DFT results

Task: estimate the r2SCAN result for the (310) surface of Fe3CoAl4 (Cmmm).
Answer: workfunction 4.5 eV